At the r2SCAN+rVV10 level, Mn5CP2 (space group C2/m) shows a formation energy of -0.4 eV/atom.
According to DFT-r2SCAN, VSb2 (space group I4/mcm) has a formation energy of -0.1 eV/atom.